formula; symmetry; functional; result
LaAg2Au2; I4/mmm; DFT-r2SCAN; "absorption of a small sphere in water (400 to 700 nm) 31 μm²/μm³; absorption of a small sphere in water (700 to 1350 nm) 5.9 μm²/μm³"
ScZrAs; P4/nmm; DFT-r2SCAN; "nearest neighbours (Sc–As) 2.76 Å; nearest neighbours (Zr–Zr) 2.83 Å"
KTl2AgF8; Pmmm; DFT-r2SCAN; "field gradient Vzz (Ag) -4.32 ×10²¹ V/m²; field gradient's asymmetry (Ag) 0.04"
WPd12Sn3; P4/mmm; DFT-r2SCAN; volume 15.7 Å³ per atom